[r2SCAN] Cu5AlP in P4/mmm, neutral Cu vacancy (12-fold site), 28-atom cell: average outward breathing displacement of the defect's nearest neighbours = -0.006 Å, maximum host-atom displacement = 0.106 Å
[r2SCAN] MoIr₂Al₈ in Immm, orthorhombic, neutral Oᵢ, pure-element reservoirs, 44-atom supercell: formation energy E_f = -3.01 eV
[r2SCAN] NiAs-type NbS in P63/mmc, (11-20) surface, 9.8 Å film: mean distance to the closest neighbouring atom = 2.456 Å, z_max − z_min of the slab's atomic positions = 8.694 Å, shortest interatomic distance = 2.345 Å
[HSE06] Pd₂AuAgSn₄(11-20) surface in P-3m1, trigonal, film thickness 10.4 Å: calculated energy gap = 0.00 eV
[HSE06] SrN₆(010) surface in Fddd, orthorhombic, film thickness 11.5 Å: ionisation energy = 6.37 eV
[vdW-DF-cx] AlIn₂N₂P in Imm2, orthorhombic: cell volume per atom = 17.0 Å³/atom
[HSE06+D3] TiP₂O₆F₂ in P-3m1, trigonal, ultrathin sheet, N = 2 layers: electron effective mass m* = 0.98 m_e
[mBEEF] Hf₃Sn₂S₇Se₃ in P3m1, trigonal, Te_Se (site 1 of 3), 1 out of 9: calculated maximum gap around the Fermi energy = 0.526 eV, calculated HOMO-LUMO gap = 0.526 eV
[r2SCAN] Hf3Pd4Bi2Sb2 in Fmm2, neutral Hf interstitial, 33-atom cell, from the pure elements: formation energy E_f = 1.00 eV
[r2SCAN+D3(BJ)] In₅Ga₃Se₄S₄ in P3m1, trigonal, neutral v_In (site 1 of 5), pure-element reservoirs, 48-atom supercell (remark: doubtful: it includes the strain energy of another functional's geometry): formation energy E_f = 2.76 eV
[r2SCAN+rVV10] TiV₅(110) surface in C2/m, monoclinic, film thickness 7.3 Å: calculated energy gap = 0.00 eV
[PBEsol+D3(BJ)] silicon ditelluride, neutral v_Te (site 2 of 2) in a sheet, 24-atom supercell: conduction band minimum below the vacuum level = 3.74 eV